Simulation summary

1. gas-phase reaction MoH2Cp2 + cyclo[OSiH2OSiH2OSiH2OSiH2] → MoH(OSiH2OSiH2OSiH2OSiH3)Cp2, second reactant: a molecular model of a siloxane ring of four Si; surface modeled: silica: ωB97M-V//ωB97X-D3(BJ) κ$_{Eck}$ at 100 °C for the highest-lying TS 1.1, κ$_{Eck}$ at 200 °C for the highest-lying TS 1.1, κ$_{Eck}$ at 300 °C for the highest-lying TS 1.1, κ$_{Eck}$ at 400 °C for the highest-lying TS 1
2. PtI$_3$ (space group C2/c, no. 15): optB88-vdW//rev-vdW-DF2 (remark: not checked against measurements) Gibbs energy of formation, harmonic approximation, 200 °C, I2 pressure 1 bar, from solid Pt -0.186 eV/atom, Gibbs energy of formation, harmonic approximation, 300 °C, I2 pressure 1 bar, from solid Pt -0.126 eV/atom, Gibbs energy of formation, harmonic approximation, 400 °C, I2 pressure 1 bar, from solid Pt -0.068 eV/atom
3. Ti(C$_2$H$_5$)Cl$_3$_ad → Ti(C$_2$H$_4$)Cl$_3$_ad + H_ad on Al-terminated γ-TiAl (110): RPBE//rev-vdW-DF2 (remark: this method puts whole depositions too far uphill) surface reaction energy ΔE, each adsorbate in its own cell 0.28 eV
4. gallium zinc oxide (amorphous, 5 Ga per 1 Zn), O atom (neighbours Ga at 1.83 Å (which has 4 O), Ga at 1.93 Å (4 O), Ga at 2.13 Å (5 O), Zn at 2.24 Å (4 O)), defect-free, quenched sample 1: HSE06 ΔSCF on r²SCAN geometries (remark: not checked against measurements; a learned potential made the glass) ΔE$_B$(O 1s) with respect to the pristine-film O average 0.35 eV
5. zinc-blende SiGe (space group F-43m), Cu on Si's site, an ordered alloy, charge -2, spin 1/2, about Cs symmetry, nucleus: Si with 4 Ge at 2.41 Å, 2.41 Å from the atom with the most spin, mean of 2 alike: DD-PBE0 on HSE06 geometries (remark: the isotropic part lacks core polarization) isotropic hyperfine constant a(²⁹Si) -13.9 MHz, anisotropic ²⁹Si hyperfine constant b (A∥ = a + 2b) -3.09 MHz
6. gas-phase electron-impact dissociative ionization Hf(OH) + e⁻ → OH⁺ + Hf + 2e⁻: r²SCAN-D4//ωB97X-D3(BJ) (remark: not checked against measurements; an atom's spin-orbit lowering may be too small) thermodynamic threshold energy at 0 K 18.62 eV
7. wurtzite GaN with Sc on 50% of the cation sites, (0001) film at -2% biaxial strain, one quasi-random Ga24Sc24N48 cell, single domain: r²SCAN+rVV10 (remark: not checked against measurements) stiffness tensor element c$_{11}$ 275 GPa, stiffness tensor element c$_{12}$ 156 GPa, stiffness tensor element c$_{13}$ 135 GPa, stiffness tensor element c$_{33}$ 203 GPa, stiffness tensor element c$_{44}$ 68 GPa
8. Al$_3$Ru$_2$ (space group I4/mmm, no. 139), oxygen interstitial defect, another low site, O next to 2 Al and 4 Ru, 1.54 Å from the nearest ideal Al site: DFT-r2SCAN O LVM energy (lowest of 3 modes, fixed host) 49 meV, intermediate ħω of the three localized O modes in a rigid host lattice 49 meV, highest O vibrational frequency ħω in the rigid-lattice approximation 71 meV
9. interstitial C at the Σ3 (111)[1-10] symmetric tilt grain boundary in CsCl-type NiAl, 1.76 solute atoms per nm²: RPBE (remark: not checked against measurements) E$_{seg}$ (best site, relative to the matching site in bulk NiAl, negative if bound) -1.14 eV
10. amorphous Al$_2$O$_3$ on the (001) surface of bixbyite In$_2$O$_3$, Al atom (bonded to 5 O at 1.84 to 1.96 Å; 5.8 Å into the amorphous Al2O3 from the interface) in a stack: r²SCAN ΔSCF on HSE06 geometries (remark: atoms' shifts narrowly missed their lab check; one small model of the interface; the frozen core made Al's shifts 12% off in test molecules) Al 2p BE shift (reference: mean peak position inside the amorphous Al$_2$O$_3$ film) 1.06 eV
11. bare Cu(111), inhibitor layer of methanethiol (bound by MeSH → CH3S* + ½ H2), 1.48 nm² cell, 0.7 molecules per nm²: r²SCAN+rVV10 work function 4.62 eV
12. zinc-blende CdS (space group F-43m), P on S's site: r²SCAN with HSE06 band edges + a polaron self-interaction correction (remark: may be too deep; this method missed its lab check) trap level E$_t$ − E$_v$ (0/-1) 0.97 eV, trap depth E$_c$ − E$_t$ (0/-1) 1.14 eV; vs observed: CdS (P63mc): defect level above the valence band 120 meV (for P, acceptor, shallower of two levels), defect level above the valence band 600 meV (for P, acceptor, deeper of two levels)
13. a shorted capacitor of tetragonal (P4mm) PbTiO3 (001) between RuO2-ended SrRuO3(001) electrodes, 17 cation planes thick, ending in PbO, cubic perovskite SrRuO3 strained to fit the film, abrupt single-domain model, with Sr in place of all the outermost cations at its top interface, polarized toward the top interface: LDA on r²SCAN+rVV10 geometries (remark: not checked against measurements; carriers spilled into the film in r2SCAN+rVV10, so barriers and fields reflect a pinned band edge, not the interface; a band edge is near the Fermi level in r2SCAN+rVV10, so carriers may spill into the film in the reference capacitor) change in electron barrier height at the top interface relative to the stoichiometric interface -0.15 eV
14. an SnS-type monolayer of SnTe, at +4% strain along the zigzag axis with the other axis held, relaxed from a polar start: HSE06 on r²SCAN+rVV10 geometries (remark: not checked against measurements; another form is lower than the polar one) calculated energy gap 1.24 eV
15. dissociation of CH$_3$NH* into CH$_3$N* and H* on N-terminated ε-TaN(10-11): RPBE//rev-vdW-DF2 (remark: not checked against measurements) surface reaction energy ΔE, each adsorbate in its own cell -0.62 eV
16. a-Al$_2$O$_3$/a-In$_3$GaZn$_2$O$_8$ interface with a nearby oxygen vacancy, 6.7 Å into the amorphous In3GaZn2O8 from interface 2, at a site bonded to 4 In, Fermi level at the VBM of amorphous In3GaZn2O8, against O2 molecules: HISS (remark: one site in one model; not checked against measurements) E$_f$ (q = 0) 2.93 eV
17. an O vacancy near the interface of amorphous HfO2 on amorphous InGa3Zn2O8, 4.4 Å into the amorphous HfO2 from interface 1, at a site bonded to 3 Hf: DFT-r2SCAN (remark: one site in one model; shallow levels aren't counted; the defect moves or rebonds away from this site; a lower structure may be missing) stable charge state q for any E$_F$ in the a-InGa$_3$Zn$_2$O$_8$ gap 2 e
18. bare Mo(110), bis(acetylacetonato)dioxomolybdenum adsorbed on a full inhibitor layer of (dimethylamino)trimethylsilane (bound by SiMe3(NMe2) → SiC5H14N* + ½ H2; 2.0 per nm²), 1.54 nm² cell: optB88-vdW//r²SCAN+rVV10 (remark: not checked against measurements; the inhibitors move aside, over an unknown barrier) molecular adsorption energy (negative if bound) -3.23 eV
19. amorphous mixed oxide of indium, gallium and zinc in the atomic proportions 2:2:1, Ga atom (bonded to 4 O; 2.45 Å from the defect) at interstitial H (charge -1; as H on metal; nearest metals In at 1.7 Å, Ga at 2.5 Å, Ga at 2.6 Å, Ga at 3.3 Å and Ga at 3.3 Å): LAK on r²SCAN geometries (remark: such values missed their lab check; a learned potential made the glass; the structure isn't a minimum in HSE06; usually not the lowest form at this charge) C_Q(⁷¹Ga) -25.2 MHz
20. silicon oxycarbide (amorphous, 9 at% C, 0 at% H, model formula Si$_{42}$C$_{10}$O$_{64}$), one Cl2 molecule, at one cell's bottleneck, in a ring of 7 Si and 7 O atoms, centred 2.24 Å from the nearest atom of the undisturbed glass, closest contact Cl to O 2.63 Å, at the transition state: r²SCAN+rVV10 (remark: the glass is a bond-switching model; for the intact gas, which may also react with the glass) atoms-in-molecules (AIM) net molecular charge 0.03 e, internuclear distance of the molecule's bond 1.973 angstrom, largest shift in position of a host atom 0.43 angstrom, strain energy E$_{strain}$ of the host glass 0.75 eV
21. the reaction CH3F* → CH3* + F* on Co/Si-terminated CoSi(100): harmonic transition-state theory on optB88-vdW//rev-vdW-DF2 (remark: the same calculation in rev-vdW-DF2 missed its lab check on barriers) log10 of the rate constant of the forward reaction in s⁻¹ at 200 °C 2.2, log10 of the rate constant of the forward reaction in s⁻¹ at 300 °C 3.8, log10 of the rate constant of the forward reaction in s⁻¹ at 400 °C 4.9, log10 of the reverse rate constant in s⁻¹ at 300 °C, per site at unit coverages -10.5, log10 of the reactive uptake coefficient per gas-surface collision at T = 300 °C -7.9
22. Al (space group Fm-3m, no. 225), under a constant hydrostatic tension of 2 GPa, in tension along [111], other stresses relaxed, stress and strain counted from the hydrostatic state: DFT-r2SCAN (remark: past the first instability in r2SCAN) lateral strain in the [1-10] direction at 17.5% elongation -2.7 %, lateral strain in the [1-10] direction at 20% elongation -2.9 %, lateral strain in the [1-10] direction at 22.5% elongation -3.1 %, lateral strain in the [1-10] direction at 25% elongation -3.2 %, lateral strain in the [1-10] direction at 27.5% elongation -3.3 %
23. low quartz (SiO$_2$), aluminum-on-silicon substitution neighboring an arsenic-on-silicon substitution, charge +1, spin 1/2, about C1 symmetry, nucleus: Al with 4 O at 1.68 to 1.81 Å, part of the defect, 1.81 Å from the atom with the most spin: PBEsol on HSE06 geometries (remark: HSE06, which gave the structure, may spread the hole too far; the isotropic part lacks core polarization) isotropic component of the aluminum-27 hyperfine interaction -21.2 MHz, axial part b of the aluminum-27 hyperfine interaction (A∥ = A$_{iso}$ + 2b) 0.37 MHz
24. CH3CCHCCH adsorbed on Al/Ir-terminated IrAl(110): r²SCAN+rVV10//rev-vdW-DF2 (remark: the same calculation in rev-vdW-DF2 missed its lab check) formation energy relative to CH$_4$(g) and H$_2$(g) 5.43 eV
25. SiGe (F-43m) with Tl on 3.12% of the Ge sites (7.3×10²⁰ cm⁻³), ordered alloy, periodic array of neutral dopants, at the undoped r2SCAN lattice, no spin-orbit coupling: TASK on r²SCAN geometries (remark: the same calculation in HSE06 missed its lab check) hole optical effective mass 0.299 m0, ħω_p 1.84 eV
26. wurtzite-type Al$_{0.75}$Sc$_{0.25}$N with lanthanum substituted on 16.7% of the cation sites, (0001) film at +3% biaxial strain, one quasi-random Al28Sc12La8N48 cell, single domain: r²SCAN+rVV10 (remark: not checked against measurements) stiffness tensor element c$_{11}$ 200 GPa, stiffness tensor element c$_{12}$ 112 GPa, stiffness tensor element c$_{13}$ 112 GPa, stiffness tensor element c$_{33}$ 176 GPa, stiffness tensor element c$_{44}$ 81 GPa
27. ZrO$_2$:Ni (Pca2₁, 3.12% cation-site substitution, 1.56% of O sites vacant for charge balance), stress-free, one quasi-random Zr31NiO63 cell, uniform polarization reversal with the polar and spacer layers swapping roles: DFT (LDA) (remark: the same calculation in r2SCAN+rVV10 missed its lab check; real films switch at far lower fields) theoretical intrinsic coercivity from the steepest slope of the polarization-reversal path, forward 9.5 MV/cm, E$_c$,int from the path's maximum slope, backward direction 6.9 MV/cm
28. isolated slab with 2 metal-atom layers built from bulk ferroelectric Pca21 Hf$_{0.5}$Zr$_{0.5}$O$_2$ in the (010) orientation, polar axis c, Hf and Zr in alternate planes, in-plane lattice relaxed, with areas as cut, bare: HSE06 on r²SCAN+rVV10 geometries (remark: not checked against measurements) bulk energy of the parent phase with respect to monoclinic P21/c bulk 66.5 meV per cation
29. reaction 7/3 Al(CH3CH(CH2)CH3)3(g) + 1/3 [CuI]3(g) → CuAl2(s) + 1/3 AlI3(g) + 7 CH3C(CH2)CH3(g) + 7/2 H2(g): ωB97M(2) with measured sublimation enthalpies and rev-vdW-DF2's formation energy of the solid (remark: the same calculation in ωB97M-V missed its lab check) reaction enthalpy at 298 K 3.88 eV
30. perovskite-type SrSnO$_3$, (001) film at 0% biaxial strain, space group Pnma: DFT-PBEsol (remark: not checked against measurements) minimum Γ-point optical phonon wavenumber (20-atom cell, without LO/TO splitting) 94 cm-1, highest optic-mode wavenumber at the Brillouin-zone centre (cell of 20 atoms, LO–TO splitting omitted) 711 cm-1
31. the gas-phase reaction B(nPr)Cl2 → BHCl2 + propene: ωB97M-V//PBE0-D3(BJ) (remark: not checked against measurements) ΔH_298K for the reaction 134.7 kJ mol⁻¹, Δ$_r$G (298 K, 1 bar) 86 kJ mol⁻¹, Δ$_r$G (500 K, 1 bar) 51 kJ mol⁻¹, Δ$_r$G (700 K, 1 bar) 17 kJ mol⁻¹
32. an isolated pair of neutral Ne and Ti atoms, lowest electronic state found, relative to the separate atoms: scalar-relativistic CCSD(T) (remark: not checked against measurements) interatomic potential at 1.5 Å 5.558 eV, interatomic potential at 1.6 Å 3.589 eV, interatomic potential at 1.8 Å 1.627 eV, interatomic potential at 2 Å 0.879 eV, interatomic potential at 2.2 Å 0.561 eV, interatomic potential at 2.4 Å 0.386 eV